Computed values

crystal & symmetry & functional & remark & magnetization M [μB per atom] \\
\hline
Ge$_5$Te$_6$ & R$\bar{3}$m & HSE06+D3 & - & 0.00 \\
Ga$_4$V$_2$O$_9$ & C2/m & r2SCAN+U & - & 0.00 \\
LiV3O6 & R3 & r²SCAN & - & 0.40 \\
CsCl-type MnRh & - & r²SCAN & the magnetic order is undecided & 2.08 \\